DFT results

Task: estimate the HSE06 on r2SCAN geometries result for an O atom (bonded to 2 In and 1 Ga; 2.31 Å from the defect) at interstitial H (charge -1; as a hydroxyl; nearest metals Ga at 2.3 Å, Ga at 2.8 Å, In at 3.3 Å, In at 3.3 Å and In at 3.6 Å) in a-InGaZnO4 obtained at a quenching rate of 270 K ps⁻¹ (remark: such values missed their lab check; a learned potential made the glass; metals trap two of the electrons, and in HSE06 such forms are almost never as stable as charge +1; the sign means little, as η is near 1).
Answer: NQCC C_Q for ¹⁷O 4.55 MHz